Computed values

Sr2P2S6 (P2_1/c), valence-band holes / r2SCAN with spin–orbit coupling / highest power factor over relaxation time (300 K): 11 ×10¹⁰ W/(m K² s) / highest power factor over relaxation time (600 K): 16 ×10¹⁰ W/(m K² s) / highest power factor over relaxation time (900 K): 17 ×10¹⁰ W/(m K² s)
K2YF5 (Pnma), n-type carriers / r2SCAN with spin–orbit coupling / Seebeck coefficient at 300 K (doping 1e+18 per cm³): -417 μV/K / Seebeck coefficient at 300 K (doping 1e+19 per cm³): -225 μV/K / Seebeck coefficient at 300 K (doping 1e+20 per cm³): -75 μV/K